r2SCAN meta-GGA gives InSbO4 (space group P21/c) (for T = 600 K) a cubic forces at classical thermal displacements percent of harmonic of 19, a four phonon percent of heat carrying phonons scattering of 9 and a tunnelling percent of conductivity of 5.